{"formula": "tetragonal scandium zirconium germanide ScZrGe(001) surface", "sg": "P4/nmm", "case": "15.0 Å film", "xc": "HSE06", "mean density of states in a window of roughly ±0.2 eV centred on EF [states/eV per atom]": 0.391}